At the ωB97M-V//r2SCAN+rVV10 level, the reaction MoH(C5H5)2* + H2 → MoH2(C5H5)* + CpH on amorphous HfO₂ with 6.7 OH per nm² after the reaction O-H* + MoCp2H2 → O-MoH(C₅H₅)₂* + H₂ (A = 1.19 nm² per cell) (remark: not checked against measurements; one patch of a glass that a learned potential made; the reference surface relaxed to a lower form) shows an energy of the adsorbed products relative to the separated reactants of 0.62 eV, a ΔE_r for non-interacting reactants going to non-interacting products of 1.53 eV, an annealed-surface reaction energy, separated reactants to separated products of 0.90 eV and a desorption energy of the gaseous by-product of 0.91 eV.